- Ta2N in P-31m, Pb substituting for Ta, 1 in 18: rev-vdW-DF2 electronic DOS in a window of about ±0.4 eV centered on the Fermi energy 0.382 states/eV per atom
- PbZnSeTe in P3m1, sheet, 1 layer: SOGGA harmonic mean of the directional hole effective masses 0.175 m0
- Ir2FeMg in Fm-3m: AM05 electronic DOS in a window of about ±0.4 eV centered on the Fermi energy 0.600 states/eV per atom, spin polarization ratio near the Fermi energy 45.22 %, largest on-site spin moment 3.111 Bohr magnetons
- Pd7Mo in I4/mmm: SevenNet-l3i5 (machine-learned potential) bulk modulus B 167 GPa
- Ca3SiO in Pm-3m: BEEF-vdW Voigt–Reuss–Hill shear modulus 49.89 GPa, E_Hill 116.2 GPa, elastic stiffness constant C11 124.6 GPa, elastic stiffness constant C12 24.26 GPa, elastic stiffness constant C44 49.70 GPa, Poisson's ratio (Voigt–Reuss–Hill average) 0.164
- NiZrMg14 in P-6m2, neutral vacant Mg site (next to 10 Mg and 2 Zr), 32-atom cell: r²SCAN electronic DOS in a window of about ±0.4 eV centered on the Fermi energy 0.497 states/eV per atom
- HfZrS3Se in C2/m: r2SCAN+D3(BJ) calculated direct gap Eg,dir 1.146 eV
- NiRu3 in P-6m2: r²SCAN atomic volume 12.9 Å³ per atom
- Cu4Al in P213: PBEsol electronic DOS in a window of about ±0.4 eV centered on the Fermi energy 0.285 states/eV per atom
- MnSn2Te4 (100) surface in C2/m, 13.5 Å film: LDA magnetic moment per atom 0.54 μ_B/atom
- Sn3Au2 (10-11) surface in R-3c, 5.9 Å film: r2SCAN+SOC work function 4.39 eV
- InAg2Au3 (001) surface in P2/m, 6.4 Å film: HSE06 calculated band-gap energy 0.00 eV
- InHf3Zr2N4 in Cm: BEEF-vdW electronic DOS in a window of about ±0.4 eV centered on the Fermi energy 0.511 states/eV per atom, enthalpy of mixing ΔH_mix from the C2/m end members InHf5N4 and InZr5N4 -7.065 meV per atom
- HfCu2As2 in P-3m1, S dopant on an As site, 1 in 18: HSE06 substitution energy -0.12 eV
- Sb4SSeTe4 in R3m, neutral vacant Te site (site 3 of 4), 40-atom cell, from the pure elements: rVV10 formation energy 1.63 eV
- SnGa3Ni4Sr2 in C222, Al dopant on a Ga site (4-fold site), 1 in 9: PET-OMAD-S (machine-learned potential) substitution energy -0.03 eV